Calculated properties

Task: estimate the r2SCAN-D4/SMD//B3LYP-D4 result for the oxidation of GeHF2–SiH3 (SiGe model cluster) at the Ge–Si bond by CH3COOOH(aq) (stepwise oxidative pathway, 1 M etchant, 3 added explicit waters) (remark: this method missed its lab check; in ωB97M-V/SMD it lies below a neighboring minimum, so is no barrier from that side).
Answer: activation free energy ΔG‡ from the isolated reactants to TS1 at 25 °C (H transfer with formation of the Si-O bond) 56.5 kJ/mol

Q: What does LC-ωPBE-D3(BJ)/SMD//B3LYP-D4 give for Ge–O bond cleavage in GeH2(SiH3)-OH (a cluster model of SiGe) by F⁻ in aqueous solution (associative attack at 1 molar etchant, with 3 more water molecules included explicitly) (remark: this method missed its lab check; no saddle was found, so a constrained structure stands in for it)?
A: The Gibbs free energy of the first transition state (Ge-F bond formation) relative to the separated reactants at 25 °C is 45.5 kJ/mol and the Gibbs free energy change from the isolated reactants to transition state 3 (germanium–oxygen bond scission) at 25 °C is 86.9 kJ/mol.

Q: What does PBE0-D3(BJ)/SMD//B3LYP-D4 give for the aqueous cleavage of the Si-F bond of SiF3-F by HO2⁻ (keeping its O-O bond) (associative attack at 1 molar etchant, with 3 more water molecules included explicitly) (remark: this method missed its lab check; no saddle was found, so a constrained structure stands in for it)?
A: The Gibbs free energy of the first transition state (Si-O bond formation) relative to the separated reactants at 25 °C is 22.5 kJ/mol.

Q: What does DLPNO-CCSD(T)/CBS//B3LYP-D4 plus ωB97M-V/SMD solvation give for the Si–H bond-breaking reaction of SiGe with HF in aqueous media (cluster model: Si(GeH3)F2–H) (associative attack at 1 molar etchant, with 3 more water molecules included explicitly) (remark: this method missed its lab check; in ωB97M-V/SMD it lies below a neighboring minimum, so is no barrier from that side)?
A: The activation free energy ΔG‡ from the isolated reactants to TS1 at 25 °C (H transfer with formation of the Si-F bond) is 32.9 kJ/mol.

Q: What does LC-ωPBE-D3(BJ)/SMD//B3LYP-D4 give for the aqueous cleavage of the Si-Si bond of SiHF-Si on an edge of a ten-atom cage cut from silicon and capped with H, as on a (100) face (a cluster model of silicon) by HF (3 further explicit waters, etchant at 1 mol/L, associative path) (remark: this method missed its lab check; in ωB97M-V/SMD it lies below a neighboring minimum, so is no barrier from that side)?
A: The activation free energy ΔG‡ from the isolated reactants to TS1 at 25 °C (H transfer with formation of the Si-F bond) is 28.0 kJ/mol and the G_rel of the 3rd TS (H transfer, T = 25 °C, zero at separated reactants) is 76.8 kJ/mol.

Task: estimate the r2SCAN-D4/SMD//B3LYP-D4 result for OH⁻ attack on a Ga(OH)2(H2O)-AsH2 cluster representing GaAs with Ga–As bond rupture in aqueous medium (reactants plus 4 explicit H2O, etchant conc. 1 M, hydrolysis route) (remark: this method missed its lab check; no saddle was found, so a constrained structure stands in for it; includes the metal's uptake of water; the metal may hold too few waters).
Answer: G(TS1) − G(separated reactants) for Ga-O formation and Ga-As cleavage at 25 °C 24.5 kJ/mol

Task: estimate the PBE0-D3(BJ)/SMD//B3LYP-D4 result for the aqueous oxidation of the Si-Si bond of Si(SiH3)(OH)2-SiH3 (a cluster model of silicon) by H2O2 with F⁻ (3 additional explicit water molecules, 1 M preassociated etchant, stepwise oxidation) (remark: this method missed its lab check; in ωB97M-V/SMD it lies below a neighboring minimum, so is no barrier from that side).
Answer: activation free energy ΔG‡ from the isolated reactants to TS1 at 25 °C (H transfer with formation of the Si-O bond) 53.5 kJ/mol

Q: What does PBE0-D3(BJ)/SMD//B3LYP-D4 give for the Si(NHSiH3)3-NH2 + H2SO4 reaction in water (Si–N bond breaking, silicon nitride cluster model) (3 additional explicit water molecules, 1 M preassociated etchant, associative pathway) (remark: this method missed its lab check; in ωB97M-V/SMD it lies below a neighboring minimum, so is no barrier from that side)?
A: The activation free energy ΔG‡ from the isolated reactants to TS1 at 25 °C (H transfer with formation of the Si-O bond) is -4.2 kJ/mol.

Task: estimate the PBE0-D3(BJ)/SMD//B3LYP-D4 result for the Si-O hydrolysis step in acidic wet etching of SiO2 (modeled by the Si(OH)3-OSi(OH)3 cluster) with aqueous H3O⁺ (1 further explicit water, etchant at 1 mol/L, associative path) (remark: this method missed its lab check; in ωB97M-V/SMD it lies below a neighboring minimum, so is no barrier from that side; with so few waters the separated reactants lie too high, so the etchant seems too reactive).
Answer: activation free energy ΔG‡ from the isolated reactants to TS1 at 25 °C (H transfer with formation of the Si-O bond) 74.7 kJ/mol

Q: What does ωB97M-V/SMD//B3LYP-D4 give for the aqueous cleavage of the Si-O bond of SiF3-OSO2OH (a cluster model of SiO2 in sulfuric acid) by OH⁻ (associative attack at 1 molar etchant, with 3 more water molecules included explicitly) (remark: this method missed its lab check; no saddle was found, so a constrained structure stands in for it; in ωB97M-V/SMD it lies below a neighboring minimum, so is no barrier from that side)?
A: The Gibbs free energy of the first transition state (Si-O bond formation) relative to the separated reactants at 25 °C is -138.4 kJ/mol.

Task: estimate the r2SCAN-D4/SMD//B3LYP-D4 result for the aqueous oxidation of the Si-H bond of Si(SiH3)F2-H (a cluster model of silicon) by HO2⁻ (3 further explicit waters, etchant at 1 mol/L, multistep oxidation) (remark: this method missed its lab check; no saddle was found, so a constrained structure stands in for it).
Answer: Gibbs free energy of the first transition state (Si-O bond formation) relative to the separated reactants at 25 °C 16.7 kJ/mol

Task: estimate the ωB97M-V/SMD//B3LYP-D4 result for the aqueous cleavage of the Si-H bond of Si(OSiH3)2(SiH3)-H (a cluster model of silicon's native oxide) by F⁻ (associative attack at 1 molar etchant, with 3 more water molecules included explicitly) (remark: this method missed its lab check; no saddle was found, so a constrained structure stands in for it).
Answer: Gibbs free energy of the first transition state (Si-F bond formation) relative to the separated reactants at 25 °C 52.0 kJ/mol

Task: estimate the ωB97M-V/C-PCM//B3LYP-D4 result for the reaction in which HO2⁻ in water oxidizes the silicon–silicon bond of the Si model cluster SiH(SiH3)F-SiH3 (stepwise oxidative pathway, 1 M etchant, 3 added explicit waters) (remark: this method missed its lab check; no saddle was found, so a constrained structure stands in for it).
Answer: Gibbs free energy of the first transition state (Si-O bond formation) relative to the separated reactants at 25 °C 20.3 kJ/mol

Q: What does LC-ωPBE-D3(BJ)/SMD//B3LYP-D4 give for the aqueous cleavage of the Si-O bond of Si(OH)2-O in the ring Si(OH)2O(SiH2O)3 (a cluster model of SiO2) by water (helped by H3PO4) (associative attack at 1 molar etchant, with 3 more water molecules included explicitly) (remark: this method missed its lab check; in ωB97M-V/SMD it lies below a neighboring minimum, so is no barrier from that side)?
A: The activation free energy ΔG‡ from the isolated reactants to TS1 at 25 °C (H transfer with formation of the Si-O bond) is 76.7 kJ/mol and the free energy of the hydrogen-transfer transition state TS2 with respect to the isolated reactants at 25 °C is 82.9 kJ/mol.

Q: What does r2SCAN-D4/SMD//B3LYP-D4 give for the wet-etch step in which aqueous OH⁻ cleaves SiHF2-H at the Si-H bond (associative attack at 1 molar etchant, with 3 more water molecules included explicitly) (remark: this method missed its lab check; no saddle was found, so a constrained structure stands in for it)?
A: The activation free energy ΔG‡ from the isolated reactants to TS1 at 25 °C (H transfer with formation of the Si-O bond) is 30.3 kJ/mol and the G_rel of TS3 (Si–O formation + H transfer, 25 °C, zero at isolated reactants) is 0.1 kJ/mol.

Task: estimate the ωB97M-V/SMD//B3LYP-D4 result for the oxidation of the Si–C bond in SiF3-CH3 (a cluster model of a low-k organosilicate dielectric) by aqueous H2O2 (stepwise oxidative pathway, 1 M etchant, 3 added explicit waters) (remark: this method missed its lab check; in ωB97M-V/SMD it lies below a neighboring minimum, so is no barrier from that side).
Answer: activation free energy ΔG‡ from the isolated reactants to TS1 at 25 °C (H transfer with formation of the Si-O bond) 51.3 kJ/mol

Task: estimate the r2SCAN-D4/SMD//B3LYP-D4 result for the wet-etch step in which aqueous HF and H3O⁺ together break the Ge-O bond of the SiGe oxide model Ge(OH)2F-OSiH3 (3 additional explicit water molecules, 1 M preassociated etchant, associative pathway) (remark: this method missed its lab check; in ωB97M-V/SMD it lies below a neighboring minimum, so is no barrier from that side).
Answer: activation free energy ΔG‡ from the isolated reactants to TS1 at 25 °C (H transfer with formation of the Ge-F bond) 23.7 kJ/mol, free energy of the hydrogen-transfer transition state TS2 with respect to the isolated reactants at 25 °C 5.1 kJ/mol and free energy of the fifth transition state (hydrogen transfer) with respect to the isolated reactants at 25 °C 5.4 kJ/mol

Q: What does ωB97M-V/SMD//B3LYP-D4 give for the aqueous cleavage of the Sb-O bond of Sb(OH)2-OSb(OH)2 (a cluster model of the native oxide of a III-V compound of Sb) by acid hydrolysis with H3O⁺ (associative attack at 1 molar etchant, with 3 more water molecules included explicitly) (remark: this method missed its lab check; in ωB97M-V/SMD it lies below a neighboring minimum, so is no barrier from that side; probably too high, as the hydronium must stay beside the bond)?
A: The Gibbs free energy of the first transition state (Sb-O bond formation) relative to the separated reactants at 25 °C is 19.7 kJ/mol.

Task: estimate the r2SCAN-D4/SMD//B3LYP-D4 result for the aqueous cleavage of the Ge-H bond of GeH(GeH3)F-H (a cluster model of germanium) by F⁻ (3 further explicit waters, etchant at 1 mol/L, associative path) (remark: this method missed its lab check; no saddle was found, so a constrained structure stands in for it; in ωB97M-V/SMD it lies below a neighboring minimum, so is no barrier from that side).
Answer: Gibbs free energy of the first transition state (Ge-F bond formation) relative to the separated reactants at 25 °C 32.9 kJ/mol

Q: What does ωB97M-V/C-PCM//B3LYP-D4 give for the aqueous oxidation of the Si-Si bond of Si(SiH3)F2-SiH3 (a cluster model of silicon) by H2O2 with HCl (3 further explicit waters, etchant at 1 mol/L, its parts already together, multistep oxidation) (remark: this method missed its lab check; in ωB97M-V/SMD it lies below a neighboring minimum, so is no barrier from that side)?
A: The activation free energy ΔG‡ from the isolated reactants to TS1 at 25 °C (H transfer with formation of the Si-O bond) is 60.0 kJ/mol.

Task: estimate the DLPNO-CCSD(T)/CBS//B3LYP-D4 plus ωB97M-V/SMD solvation result for the aqueous cleavage of the Ge-Ge bond of GeH3-GeH3 (a cluster model of germanium) by F⁻ (with 3 extra water molecules treated explicitly, 1 mol L⁻¹ etchant, direct pathway involving no adduct) (remark: this method missed its lab check; no saddle was found, so a constrained structure stands in for it).
Answer: relative Gibbs free energy of TS1 (Ge-F bond making, Ge-Ge bond breaking, 25 °C, separated reactants = 0) 141.7 kJ/mol and ΔG of TS2 vs. separated reactants (Ge–O formation, 25 °C) 145.5 kJ/mol

Q: What does ωB97M-V/SMD//B3LYP-D4 give for hydrolysis of the Si–N bond in the silicon nitride cluster model Si(OH)3-NHSiF3 by water in aqueous solution (extra explicit H2O: 3, medium: pure water, mechanism: associative) (remark: this method missed its lab check; in ωB97M-V/SMD it lies below a neighboring minimum, so is no barrier from that side)?
A: The ΔG‡(TS1) relative to separated reactants (Si–O formation + 2 H transfers, 25 °C) is 81.2 kJ/mol.

Task: estimate the ωB97M-V/SMD//B3LYP-D4 result for the SiF3-OB(OH)2 + HF2⁻ reaction in water (Si–O cleavage, borosilicate glass cluster model) (associative attack at 1 molar etchant, with 3 more water molecules included explicitly) (remark: this method missed its lab check; no saddle was found, so a constrained structure stands in for it).
Answer: Gibbs free energy of the first transition state (Si-F bond formation) relative to the separated reactants at 25 °C 17.9 kJ/mol

Q: What does LC-ωPBE-D3(BJ)/SMD//B3LYP-D4 give for the aqueous cleavage of the Si-O bond of Si(CH3)-O at a corner of the cage Si4O6, whose other corners bear H (a cluster model of a low-k organosilicate) by HF with H3O⁺ (3 further explicit waters, etchant at 1 mol/L, its parts already together, associative path) (remark: this method missed its lab check; in ωB97M-V/SMD it lies below a neighboring minimum, so is no barrier from that side)?
A: The ΔG‡(TS1) relative to separated reactants (Si–F formation + 2 H transfers, 25 °C) is 69.0 kJ/mol.

Task: estimate the r2SCAN-D4/SMD//B3LYP-D4 result for the reaction of HCl with Si(OH)2F–OSi(OH)3 (model compound for SiO2) that cleaves the Si–O linkage in aqueous solution (3 additional explicit water molecules, 1 M preassociated etchant, associative pathway) (remark: this method missed its lab check; in ωB97M-V/SMD it lies below a neighboring minimum, so is no barrier from that side).
Answer: activation free energy ΔG‡ from the isolated reactants to TS1 at 25 °C (H transfer with formation of the Si-Cl bond) 71.7 kJ/mol

Q: What does PBE0-D3(BJ)/SMD//B3LYP-D4 give for Si-Sn bond oxidation in an aqueous medium with H2O2 as the oxidizing agent (SiGeSn represented by a Si(OH)3-SnH3 cluster) (stepwise oxidative pathway, 1 M etchant, 3 added explicit waters) (remark: this method missed its lab check; the vibrations don't confirm a saddle)?
A: The Gibbs free energy of the first transition state (Si-O bond formation) relative to the separated reactants at 25 °C is 58.5 kJ/mol.

Q: What does ωB97M-V/SMD//B3LYP-D4 give for the aqueous oxidation of the Si-Ge bond of Si(GeH3)(OH)2-GeH3 (a cluster model of SiGe) by HOCl (3 further explicit waters, etchant at 1 mol/L, multistep oxidation) (remark: this method missed its lab check; in ωB97M-V/SMD it lies below a neighboring minimum, so is no barrier from that side)?
A: The activation free energy ΔG‡ from the isolated reactants to TS1 at 25 °C (H transfer with formation of the Si-O bond) is 64.8 kJ/mol.

Q: What does r2SCAN-D4/SMD//B3LYP-D4 give for the aqueous cleavage of the Si-Ge bond of Si(OSiH3)3-GeH3 (a cluster model of SiGe under its native oxide) by F⁻ (associative attack at 1 molar etchant, with 3 more water molecules included explicitly) (remark: this method missed its lab check; in ωB97M-V/SMD it lies below a neighboring minimum, so is no barrier from that side)?
A: The Gibbs free energy of the first transition state (Si-F bond formation) relative to the separated reactants at 25 °C is 37.2 kJ/mol.

Task: estimate the ωB97M-V/C-PCM//B3LYP-D4 result for hydrolytic Si–N scission mediated by aqueous HF in a SiF3-NHSiH3 cluster representing silicon nitride (associative attack at 1 molar etchant, with 3 more water molecules included explicitly) (remark: this method missed its lab check; in ωB97M-V/SMD it lies below a neighboring minimum, so is no barrier from that side; the vibrations don't confirm a saddle).
Answer: Gibbs free energy of the first transition state (Si-O bond formation) relative to the separated reactants at 25 °C 34.1 kJ/mol

Q: What does r2SCAN-D4/SMD//B3LYP-D4 give for the wet-etch step in which aqueous OH⁻ cleaves SiF3-H at the Si-H bond (associative attack at 1 molar etchant, with 3 more water molecules included explicitly) (remark: this method missed its lab check; no saddle was found, so a constrained structure stands in for it)?
A: The activation free energy ΔG‡ from the isolated reactants to TS1 at 25 °C (H transfer with formation of the Si-O bond) is 29.7 kJ/mol.

Task: estimate the DLPNO-CCSD(T)/CBS//B3LYP-D4 plus ωB97M-V/SMD solvation result for the aqueous cleavage of the Si-Si bond of SiH2(OH)-Si(OH)3 (a cluster model of silicon) by F⁻ (3 further explicit waters, etchant at 1 mol/L, associative path) (remark: this method missed its lab check; the vibrations don't confirm a saddle).
Answer: Gibbs free energy of the first transition state (Si-F bond formation) relative to the separated reactants at 25 °C 42.0 kJ/mol

Q: What does DLPNO-CCSD(T)/CBS//B3LYP-D4 plus ωB97M-V/SMD solvation give for the Si-O bond-breaking step in wet etching of SiO2 (modeled by the Si(OH)3-OSiH3 cluster) by liquid water (extra explicit H2O: 3, medium: pure water, mechanism: associative) (remark: this method missed its lab check; in ωB97M-V/SMD it lies below a neighboring minimum, so is no barrier from that side)?
A: The Gibbs free energy of the first transition state (Si-O bond formation) relative to the separated reactants at 25 °C is 60.3 kJ/mol, the relative Gibbs energy of TS2 (2 H transfers, 25 °C, separated reactants = 0) is 94.5 kJ/mol and the G_rel of the 3rd TS (H transfer, T = 25 °C, zero at separated reactants) is 87.4 kJ/mol.